Calculated properties

1. Al12W (Im-3), Cd on the W site, substituted fraction x = 1/4: r2SCAN (remark: doubtful) ΔE_sub 2.28 eV
2. CuGdGe (P63/mmc): PET-OMat-S (machine-learned potential) formation energy per atom -0.69 eV/atom
3. Zn3BeSe4 (1 0 0) (I-42m), d_slab = 11.0 Å: r2SCAN electron affinity χ 4.85 eV
4. WInTl2O3F3 (R3): PBEsol formation energy per atom -1.87 eV/atom
5. CoCaF4 (I41/a): r2SCAN+rVV10 formation energy per atom -3.25 eV/atom
6. SnPd2La2, (100) film, thickness t ≈ 12 Å (ordered-cell indices): PBEsol unit cell dimension a 3.906 angstrom, lattice parameter b 7.806 angstrom, mean distance to the closest neighbouring atom 2.884 angstrom, vertical distance between the top and bottom atoms 10.20 angstrom
7. CdI3 (C2): DD-r2SCANH calculated maximum gap around the Fermi energy 3.597 eV, calculated HOMO-LUMO gap 3.597 eV
8. Ti5Ru8Al3 (P2/m), neutral Ti vacancy (next to 8 Ru), 32-atom cell: HSE03 density of states within about 0.4 eV of the Fermi energy 0.483 states/eV per atom
9. Sn2CdBeAs4 (I-42m), neutral Be vacancy, 32 atoms per supercell, pure elements as reference: HSE06 (remark: doubtful: it includes the strain energy of another functional's geometry) energy of formation 2.59 eV
10. trirutile Ta2NiO6: r2SCAN net magnetic moment μ 0.22 μ_B/atom
11. Zn2BeS3 (0 1 0) (Imm2), d_slab = 21.9 Å: MGGAC IP 6.58 eV
12. ordered Ba0.5Ca0.5CuSi (P-3m1), Al on the Si site, substituted fraction x = 1/8: r2SCAN (remark: doubtful) density of states within about 0.4 eV of the Fermi energy 0.553 states/eV per atom